DFT results

## α-Hf, +1.5% biaxial strain in the (10-10) plane
DFT-PBEsol results
c lattice constant: 5.064 Å
ρ_calc: 13.51 g/cm3
average nearest-neighbor distance: 3.121 Å
d_min(Hf–first shell): 3.121 Å
maximum first-shell Hf–neighbour separation r_max: 3.204 Å
perpendicular strain ε⊥ along the (10-10) normal: -1.056 %
experiment: unstrained Hf (hcp (A3 type), P63/mmc): density 13.3 g/cm³ (293 K, X-ray density); unstrained Hf (hcp (A3), P63/mmc): a = 3.188, c = 5.044 Å (293 K)